Si-for-Al substitution at the Σ5 (210)[001] symmetric tilt grain boundary in RuAl of CsCl type, one solute atom per 1.19 nm² / DFT (PBEsol) (remark: not checked against measurements) / ΔE_seg for the lowest-energy segregation site, bulk RuAl substitutional reference (negative = attractive) -0.33 eV